DFT results

## (001) NpB12 surface (Fm-3m), 3.7 Å thick layer
r2SCAN meta-GGA results
work function φ: 5.91 eV

## (100) SnGaAu4Sb2 surface (I4/mmm), 14.0 Å thick layer
HISS results
work function φ: 4.61 eV